DFT results

crystal	functional	remark	result
one Nb adatom on free-standing monolayer 1H-MoS2 with a 21.8° pentagon-heptagon tilt boundary containing Mo-Mo bonds	r2SCAN+rVV10	not checked against measurements; leaving the opening costs more	cross-layer diffusion barrier starting at the landing site 1.14 eV
single Au adatom on free-standing pristine monolayer h-BN under 2% biaxial tensile strain	RPBE on r2SCAN+rVV10 geometries	not checked against measurements	cross-layer diffusion barrier starting at the landing site 8.06 eV
single Ca atom on freestanding 1H-MoS2 monolayer with two adjacent S vacancies in the top S layer	HSE06+rVV10 on r2SCAN+rVV10 geometries	not checked against measurements	through-sheet diffusion barrier from above, starting at the landing site 6.08 eV; activation energy for passing through the sheet from below, starting from the landing site 5.35 eV
single Ru atom on freestanding 1T-TiS2 monolayer with two S vacancies at nearest sites on opposite faces	r2SCAN+rVV10	not checked against measurements; the empty opening is metastable	cross-layer diffusion barrier starting at the landing site 0.85 eV
one cesium atom on an unsupported, defect-free monolayer of 1H-NbS2	RPBE on rev-vdW-DF2 geometries	not checked against measurements	cross-layer diffusion barrier starting at the landing site 14.49 eV
one Y atom on free-standing graphene with a divacancy whose 4 rim atoms are replaced by N and O in turn	rev-vdW-DF2 on r2SCAN+rVV10 geometries	not checked against measurements; leaving the opening costs more	cross-layer diffusion barrier starting at the landing site 1.87 eV
lone tin atom on a free-standing one-layer 1T-HfS2 membrane with one missing S atom in the top face	HSE06+rVV10 on r2SCAN+rVV10 geometries	not checked against measurements; assumes that the spin changes freely	through-sheet diffusion barrier from above, starting at the landing site 3.85 eV; activation energy for passing through the sheet from below, starting from the landing site 2.39 eV
one Sn adatom on free-standing graphene with a H-saturated four-atom hole (one C and its three neighbours removed), one H per each of 6 edge atoms	HSE06+rVV10 on r2SCAN+rVV10 geometries	not checked against measurements	cross-layer diffusion barrier starting at the landing site 1.53 eV
one K atom on suspended single-layer 1H-MoTe2 with one O substituting for Te on the upper side	HSE06+rVV10 on r2SCAN+rVV10 geometries	not checked against measurements	through-sheet diffusion barrier from above, starting at the landing site 5.01 eV; activation energy for passing through the sheet from below, starting from the landing site 4.37 eV
single K atom on freestanding 1H-WS2 monolayer with two adjacent S vacancies in the top S layer	HSE06+rVV10 on r2SCAN+rVV10 geometries	not checked against measurements	through-sheet diffusion barrier from above, starting at the landing site 9.57 eV; activation energy for passing through the sheet from below, starting from the landing site 9.80 eV
one Cu atom on free-standing graphene with a single C vacancy under 6% biaxial tensile strain	rev-vdW-DF2 on r2SCAN+rVV10 geometries	not checked against measurements; leaving the opening costs more	cross-layer diffusion barrier starting at the landing site 0.23 eV
one Sn atom on free-standing pristine monolayer 1H-MoS2	HSE06+rVV10 on r2SCAN+rVV10 geometries	not checked against measurements; assumes that the spin changes freely	cross-layer diffusion barrier starting at the landing site 5.64 eV
individual Al atom on a free-standing 1H-WS2 membrane with a defect cut from its upper face by removing one W and three S atoms bonded to it	r2SCAN+rVV10	not checked against measurements; leaving the opening costs more	through-sheet diffusion barrier from above, starting at the landing site 1.57 eV; activation energy for passing through the sheet from below, starting from the landing site 0.01 eV
Re adatom on a free-standing h-BN monolayer with a 21.8° 5-7 grain boundary with B-B bonds	rev-vdW-DF2 on r2SCAN+rVV10 geometries	not checked against measurements; assumes that the spin changes freely	through-sheet diffusion barrier from above, starting at the landing site 1.68 eV; activation energy for passing through the sheet from below, starting from the landing site 1.36 eV
individual Ru atom on a free-standing 1H-MoS2 membrane with a defect cut from its upper face by removing one Mo and three S atoms bonded to it	r2SCAN+rVV10	not checked against measurements; assumes that the spin changes freely; leaving the opening costs more	through-sheet diffusion barrier from above, starting at the landing site 0.86 eV; activation energy for passing through the sheet from below, starting from the landing site 0.01 eV
single Co adatom on free-standing pristine monolayer h-BN under 2% biaxial tensile strain	HSE06+rVV10 on r2SCAN+rVV10 geometries	not checked against measurements; assumes that the spin changes freely	cross-layer diffusion barrier starting at the landing site 5.66 eV